Calculated properties

With PET-MAD-S 1.6 (machine-learned potential), we obtain for WMoO6 (space group P4212, No. 90) a softest optical mode frequency at q = 0 (negative if unstable) of -221.7 1/cm.
With GFN1-xTB (tight binding), we obtain for WMoS4 (space group P-6m2, No. 187) (remark: doubtful: it relaxed to a cell whose proportions differ from the given one's by over 8%) a softest optical mode frequency at q = 0 (negative if unstable) of 22.71 1/cm.
Calculations on InScN2 (space group P-4m2, No. 115) ((001)-plane biaxial strain: +0.5%) with DFT (PBEsol) yield a softest optical mode frequency at q = 0 (negative if unstable) of 162.6 1/cm and an average high-frequency dielectric constant of 6.904.
Calculations on wurtzite aluminum nitride (space group P63mc, No. 186) ((0001)-plane biaxial strain: +1.2%) with DFT (PBEsol) yield a softest optical mode frequency at q = 0 (negative if unstable) of 239.7 1/cm and an average high-frequency dielectric constant of 4.605. Experimentally, unstrained AlN (P63mc) has an electronic permittivity of 4.6.